First-principles data

| Compound | Symmetry | Case | Theory | Remark | Result |
|---|---|---|---|---|---|
| 3C-silicon carbide | - | substitutional Al on the Si site paired with substitutional B on the C site, 3C polytype, charge -1, spin 1/2, about C3v symmetry, nucleus: C with 4 Si at 1.88 to 1.89 Å, 6.31 Å from the atom with the most spin, mean of 3 alike | PBEsol on HSE06 geometries | - | isotropic HFCC for ¹³C 2.72 MHz; ¹³C anisotropic hyperfine parameter b (A∥ = a + 2b) 1.06 MHz; site spin magnetisation (Voronoi-cell integration) 0.009 electrons |
| WOF4(g) + CH3OH(g) → W(s) + CO2(g) + 4 HF(g) | - | - | r²SCAN+rVV10//rev-vdW-DF2 | this method missed its lab check, putting depositions too far uphill | reaction energy (electronic) 3.13 eV; reaction free energy ΔG(T = 200 °C, p_i = 1 bar for each gas) 1.17 eV; reaction free energy ΔG(T = 300 °C, p_i = 1 bar for each gas) 0.78 eV; reaction free energy ΔG(T = 400 °C, p_i = 1 bar for each gas) 0.40 eV |
| niobium phosphide (NbP) | No. 109 | freestanding 1.75-nm-thick (112)-oriented thin film, thickness: 16 atomic layers, surfaces: nonequivalent, top termination: Nb | PBEsol on rescaled r²SCAN geometries | functionals differ widely on its moments | density of states at the Fermi level 0.274 states/(eV atom) |
| a-In-Zn-O (cation ratio In:Zn = 1:5) | - | O atom (bonded to 4 Zn; 2.93 Å from the defect) at interstitial H (charge -1; as a hydroxyl; nearest metals Zn at 2.3 Å, Zn at 2.3 Å, Zn at 2.6 Å, In at 2.6 Å and In at 2.6 Å) | r²SCAN | such values missed their lab check; a learned potential made the glass; metals trap two of the electrons, and in HSE06 such forms are almost never as stable as charge +1; the sign means little, as η is near 1 | C_Q(¹⁷O) -1.98 MHz; EFG asymmetry parameter η 0.98 |
| hydroxylated monoclinic HfO2(-111) surface (2.3 terminal OH/nm², 2.3 bridging OH/nm²) | - | Cl atom (bonded to Si; accepting an H bond from O) of intact adsorbed SiMe2Cl2, at a coverage of 0.76/nm² | r²SCAN+rVV10 | partly dissociated, with a bond stretched by over 18%; at best metastable, as a reacted form is lower | d_Cl-Si 2.21 Å; length of the hydrogen bond accepted from oxygen, measured between H and the acceptor 2.33 Å; height relative to the topmost heavy atom of the surface before adsorption 2.0 Å |
| clean In0.5Ga0.5As(110) surface after uptake of 11.0 Cl atoms/nm² | - | surface area of 1.46 nm² per cell | r²SCAN+rVV10 | a rebuilt layer, which a real surface needn't reach; the alloy is an ordered stand-in | initial mean Bader charge of surface As later bonded to 1 added Cl -0.66 e; ⟨q_Bader⟩ after modification, surface As coordinated by 1 added Cl 0.60 e |
| oxygen loss from adsorbed HCOOH (HCOOH* → CHOH* + O*) on the Ru(0001) slab carrying 1.9 preadsorbed C5H4Me groups per nm² | - | in-plane cell area 1.59 nm² | r²SCAN+rVV10//rev-vdW-DF2 | the same calculation in rev-vdW-DF2 missed its lab check on clean surfaces' barriers | activation energy from the adsorbed reactant 0.71 eV |
| ordered In0.5Al0.5P | No. 115 | substitutional Ca on the Al site, Δμ_i = 0 for all elements, relative to the elemental phases | rev-vdW-DF2 with HSE06 band edges | not converged with the cell's size; not checked against measurements | defect formation enthalpy with the Fermi energy at midgap 0.37 eV; q minimizing the formation energy E_f(q) at E_F = E_g/2 above the VBM -1 e |
| (0001) face of titanium with one gallium atom incorporated substitutionally in its first atomic layer | - | - | r²SCAN+rVV10 on rescaled rev-vdW-DF2 geometries | the same calculation in rev-vdW-DF2 missed its lab check on pure metals; magnetic, but relaxed without spin; not fully relaxed | formation energy of substitutional Ga at the Ti site relative to GaH3(g) − 3/2 H2(g) and Ti(s) -3.38 eV; energy change on moving the impurity to this site from an equivalent site 4.5 Å below the surface -0.51 eV |
| near-interface H interstitial in the o-Hf0.5Zr0.5O2(100)/a-SiO2 stack | - | depth 2.3 Å in o-Hf0.5Zr0.5O2 (from interface 1), 1 O neighbours at q = +1, 1 Si neighbours at q = -1 | HSE06 | one site in one model; the H stays a proton, with its electrons on the stack's own atoms | net spin magnetic moment in charge state 0 1 μB; shortest bond length of the H atom, to O, charge state 0 0.972 Å; IAO atomic charge of H for the defect in charge state 0 0.35 e; maximum Hirshfeld spin moment on a single atom (Zr), charge state 0 0.57 μB |
| isolated slab with 6 metal-atom layers built from bulk P42/nmc ZrO2 in the (101) orientation | - | 1 silicon in place of zirconium per 91 Å² cell, outermost cation layer, clean surfaces, 1×2, Miller indices from a 3.6×3.6×5.2 Å cell | r²SCAN on r²SCAN+rVV10 geometries | not checked against measurements | solution energy with α-cristobalite consumed and monoclinic ZrO2 released 0.639 eV per Si; doping-induced shift of the dopant-side vacuum level relative to the far-side vacuum level 0.44 eV |
| Al0.67Sc0.33N in the layered hexagonal phase constrained to stay flat, with P replacing 4.17% of the anions | - | 0 GPa, Al32Sc16P2N46 quasirandom supercell, single configuration | r²SCAN+rVV10 | - | volume per cation 22.44 Å3; c/a ratio 1.235 |
| clean NiSi(010) surface (indexed in Pnma with b as the shortest axis) | - | reacted SiMe3(NHSiMe3) (split into C3H9Si (on Si) and C3H10NSi (on Si)), at a coverage of 0.44/nm² | r²SCAN on r²SCAN+rVV10 geometries | the thin slab distorts; the surface is metastable, as it has a lower form; other products may be lower | work function Φ of the adsorbate/substrate system 4.30 eV |
| beta-Si3N4 | P63/m | Ti on Si's site next to a vacancy of N, on the N site with 3 Si neighbours at a mean 1.73 Å, net spin 0 μB at charge +3 and 1 μB at charge +2, in a metastable form at charge +2 | DD-r²SCAN | it has rearranged away from the named sites; one charge is never the lowest (negative U); such barriers missed their lab check, and real ones can be far lower | hole capture barrier E_b (classical, CCD, initial charge state q = +2) 0.29 eV; nonradiative hole capture barrier in the Marcus approximation, charge state +2 before capture 0.29 eV |
| AlCl3(ads) → AlCl2(ads) + Cl(ads) on Al3Ti(110) (Al termination, I precoverage 6.4 nm⁻²) | - | in-plane cell area 1.4 nm² | harmonic transition-state theory on RPBE//rev-vdW-DF2 | the layer has a lower arrangement that the search missed; the saddle has no imaginary mode on a rigid slab; getting through the layer probably has a higher barrier; the saddle is mainly another motion than the bond's breaking; may be too fast, as any rise to the separated fragments isn't counted | log₁₀ of the reaction probability per gas-surface collision at 300 °C, without blocking by the layer -26.3 |
| gaseous Sb(OMe) | - | name: methoxoantimony | G0W0@ωB97X-D3(BJ)//ωB97X-D3(BJ) | not checked against measurements | binding energy of occupied level 7 counted down from the HOMO, degenerate levels counted once 14.4 eV; binding energy of occupied level 8 counted down from the HOMO, degenerate levels counted once 15.3 eV; binding energy of occupied level 9 counted down from the HOMO, degenerate levels counted once 15.5 eV; binding energy of occupied level 10 counted down from the HOMO, degenerate levels counted once 17.0 eV; binding energy of occupied level 11 counted down from the HOMO, degenerate levels counted once 17.8 eV; binding energy of occupied level 12 counted down from the HOMO, degenerate levels counted once 22.2 eV |
| zinc-blende GaP | F-43m | Mg on Ga's site next to N on P's site, charge -1, C3v symmetry, local vibrational mode: the 3rd highest of 3, in a phonon gap | RPBE at r²SCAN's lattice | its lab check passed, but had no case like this | vibrational wavenumber in the harmonic approximation using a cell with 64 sites and a single k point 269 cm^-1 |
| Cr-doped Σ9 (221)[1-10] symmetric tilt grain boundary in bcc Mo | - | 0.89 nm² per solute atom | RPBE | the same calculation in r2SCAN missed its lab check | min E_seg vs. substitutional solute in bulk Mo (E_seg < 0: segregation favored) -0.82 eV |
| polar Pca2_1 ZrO2(001) slab between the (110) faces of two molybdenum electrodes shorted together | - | 8 cation planes thick, bcc Mo strained to fit the film, abrupt single-domain model, polarization counted from cubic fluorite, with 1/2 O removed for each outermost cation at its top interface, polarized toward the top interface | PBEsol with a finer k-mesh on r²SCAN+rVV10 geometries | the same calculation in HSE06 missed its lab check | Φ_n (P pointing away from the interface) 1.16 eV; Φ_n (P pointing toward the interface) 0.87 eV; φ_Bp at the interface where P points from the electrode into the film 2.70 eV; p-type SBH (polarization into the interface) 2.99 eV |
| amorphous In-Ga-Zn oxide (In:Ga:Zn = 5:1:6) | - | O atom (bonded to 1 In and 2 Ga; 3.71 Å from the defect) at interstitial H (charge +1; as a hydroxyl; nearest metals Zn at 2.4 Å, Zn at 2.4 Å, In at 2.6 Å, Ga at 2.7 Å and In at 2.9 Å) | r²SCAN | not checked against measurements; a learned potential made the glass; without the cell's charged background, about 0.2 eV higher per unit of positive charge; with the core hole its sign may differ | initial-state O 1s core-level shift (CLS) from the mean O binding energy in the defect-free film 0.89 eV; initial-state O 1s core-level shift (CLS) from the same atom's binding energy in the pristine structure 0.01 eV |
| amorphous In-Ga oxide (In:Ga = 1:1) | - | In atom (bonded to 6 O; 3.90 Å from the defect) at an O vacancy holding one H (charge -1; as H on metal; the missing O was bonded to 3 In and 1 Ga; nearest metals Ga at 1.7 Å, In at 2.0 Å, In at 2.4 Å, In at 2.7 Å and In at 2.9 Å) | HSE06 on r²SCAN geometries | such values missed their lab check, which had only other elements; a learned potential made the glass; the structure isn't a minimum in HSE06; it may ionize in a larger cell; metals trap two of the electrons, and in HSE06 such forms are almost never as stable as charge +1; the sign means little, as η is near 1 | ¹¹⁵In nuclear quadrupole coupling constant (C_Q) -208 MHz |
| GaP (F-43m) with Si on 6.25% of the Ga sites (1.5×10²¹ cm⁻³) | - | periodic array of neutral dopants, at the undoped r2SCAN lattice, no spin-orbit coupling | LAK on r²SCAN geometries | the same calculation in HSE06 missed its lab check | calculated band gap change of the undoped host at the same electron concentration in a jellium background -0.001 eV |
| solution-phase Si-Si bond oxidation of Si(SiH3)F2-SiH3 (Si cluster model, oxidizer: H2O2, solvent: water) | - | 6 additional explicit water molecules, 1 M etchant, stepwise oxidation | B3LYP-D4/C-PCM | this method missed its lab check | G(top) − G(bottom) at 25 °C for the two points that set the ωB97M-V barrier 51.2 kJ mol⁻¹ |
| non-polar orthorhombic (Pbcn) HfO2 with La on 6.25% of the cation sites and compensating vacancies on 1.56% of the O sites, with the dopants filling adjacent cation planes in turn, normal to the polar phase's b axis | - | stress-free, Hf30La2O63 cell | r²SCAN+rVV10 | - | Bader charge of La (average) 2.17 e; Bader charge of Hf (average) 2.73 e; Bader charge of O (average) -1.37 e |
| amorphous SiO2 of ordinary density, built by bond switching | - | reaction Si-O + HCl → Si-Cl + H-O of one molecule with one Si-O bond, at one 1.62 Å bond picked for a low transition state, with the attacked Si bonded to 4 O, and the leaving O to 2 Si at an angle of 122° to the bond | PBE0-D3(BJ) on r²SCAN+rVV10 geometries | not checked against measurements; the glass is a bond-switching model | energy of the pre-reaction complex relative to the gas-phase molecule and the bare glass -0.08 eV |
| the first transition state in the aqueous cleavage of the Ti-O bond of Ti(OH)2F-OTi(OH)3 (a cluster model of TiO2) by HF2⁻ | - | 3 further explicit waters, etchant at 1 mol/L, a path on which the metal first binds the new group; at this point: Ti-F forms | ωB97M-V/SMD//B3LYP-D4 | - | Ti-O WBO (bond to leaving group) 1.14; IAO charge on the central Ti atom 1.52 e; IAO charge on the leaving O -0.76 e; Ti-F WBO (bond being formed) 0.06 |
| the reaction cyclo[C(CH2CH3)(O)CHCHCHCH]* + O* → cyclo[C(CH2CH3)(O)CHCCHCH]* + OH* on Ir(100) | - | - | RPBE//rev-vdW-DF2 | not checked against measurements | reaction energy for separately adsorbed reactants and products 0.32 eV |
| amorphous In-Ga oxide (In:Ga = 1:5) | - | Ga atom (bonded to 4 O; to 5 O without the defect; 3.69 Å from the defect) at an O vacancy (charge +2; the missing O was bonded to 1 In and 2 Ga; nearest metals Ga at 2.5 Å, In at 2.7 Å, In at 3.4 Å, Ga at 3.6 Å and Ga at 3.7 Å) | r²SCAN | not checked against measurements; a learned potential made the glass; includes a lasting rearrangement of the glass; without the cell's charged background, about 0.2 eV higher per unit of positive charge; with the core hole its sign may differ | initial-state Ga 1s core-level shift (CLS) from the mean Ga binding energy in the defect-free film 0.50 eV; initial-state Ga 1s core-level shift (CLS) from the same atom's binding energy in the pristine structure -0.05 eV |
| gas-phase formation of NbHF4 and GeH3F from NbF5 and GeH4 via ligand exchange | - | - | PBE0-D3(BJ)//ωB97X-D3(BJ) | not checked against measurements | Δ_rH(298 K) 108.5 kJ mol⁻¹ |
| Si | Fd-3m | interstitial V at the Frank partial of interstitial type, Burgers vector 1/3⟨111⟩, line along ⟨110⟩, fault plane (111), core structure: 5/7 ring, with every atom fourfold, one defect per 15.4 Å of line | r²SCAN | - | d_NN(V), bulk, q = +1 2.47 Å; Löwdin partial charge of V in the bulk for the +1 charge state 0.61 e; local magnetic moment of V in the bulk host, charge state +1 (Hirshfeld partitioning) 2.41 μB |
| homogeneous gas-phase protolytic reaction between Ta(OH)3F2 and H2O producing Ta(OH)4F and HF | - | - | collision-limit rate theory on ωB97M-V//ωB97X-D3(BJ) | this method missed its lab check on rates; no saddle was found, and the real rate may be far lower | upper bound on log10(reaction probability per collision) at 100 °C (high-pressure limit) -6.2; upper bound on log10(reaction probability per collision) at 200 °C (high-pressure limit) -5.0; upper bound on log10(reaction probability per collision) at 300 °C (high-pressure limit) -4.3; upper bound on log10(reaction probability per collision) at 400 °C (high-pressure limit) -3.7 |
| amorphous In-Ga-Zn-O (In:Ga:Zn = 2:1:1) | - | H atom (neighbours In at 1.79 Å (which has 5 O), In at 1.86 Å (4 O); nearest O at 2.42 and 2.47 Å) at an O vacancy holding two H (charge 0; as two H on metals; the missing O was bonded to 1 In, 2 Ga and 1 Zn; nearest metals Ga at 1.7 Å, Zn at 1.8 Å, In at 2.2 Å, Ga at 3.1 Å and In at 3.7 Å) | HSE06 on r²SCAN geometries | such values missed their lab check, which had only other elements; a learned potential made the glass | C_Q(²H) 0.078 MHz; EFG asymmetry parameter η 0.33 |